DFT results

Compound	Method	Remark	Co–C distance in the transition state, breaking bond [Å]	Rigid-slab imaginary frequency at the first-order saddle point, given as a positive number [cm⁻¹]	net QTAIM charge on the adsorbate in the transition state [e]	Zero-point energy correction to the forward activation energy [eV]
the reaction Co(CH2CHCH2)(CO)2* → Co(CH2CHCH2)(CO)* + CO* on Co/Si-terminated CoSi2(110)	rev-vdW-DF2	the saddle is mainly another motion than the bond's breaking	1.98	26	-0.94	-0.04